First-principles data

formula & space group & method & result \\
\hline
orthorhombic WOsSi & Pnma & r²SCAN & bulk modulus 306 GPa \\
tetragonal Cs$_2$AgF$_5$ & P4/mmm & r²SCAN & net moment 0.00 μB per atom \\
K2MgI4 & P21 & r2SCAN+rVV10 & density 3.43 g/cm³; cohesive energy 2.81 eV/atom \\
monoclinic Sr$_2$MnZrO$_6$ & C2/m & r²SCAN & largest atomic moment 2.47 μB; magnetisation 0.00 T; lead of parallel spins over the best other order -18 meV per magnetic atom \\
tetragonal K$_2$HgO$_2$ & I4/mmm & r²SCAN & density 4.86 g/cm³; energy above competing phases -224 meV/atom; cohesive energy 2.77 eV/atom \\
orthorhombic CoBe$_2$B$_2$ & Immm & r²SCAN & net moment 0.00 μB per atom \\
trigonal Li$_2$BaCdAs$_2$ & P3m1 & r²SCAN & theoretical band gap 0.75 eV \\
rhombohedral BaPd(BO$_3$)$_2$ & R$\bar{3}$ & r²SCAN & density 4.83 g/cm³; cohesive energy 5.70 eV/atom \\